Calculated properties

tetragonal Pt₇VCa₂P₃ (space group No. 119) by r2SCAN -> cell volume per atom 16.8 Å³ per atom
orthorhombic SrZrO₃ (strontium zirconium trioxide) (space group No. 63) by r²SCAN+rVV10 -> ΔH_f -3.65 eV per atom [expt.: SrZrO3 (Pnma): formation enthalpy -1767.3 kJ/mol, or -3.6634 eV/atom (298 K)]
(114)-oriented orthorhombic Pd₄Ca₃Si₄ surface (space group No. 71) by r2SCAN -> surface formation energy 1.02 J m-2
monoclinic Ni₁₂La₁₈O₄₁ (space group No. 8) by r²SCAN+U -> ΔH_f -2.82 eV per atom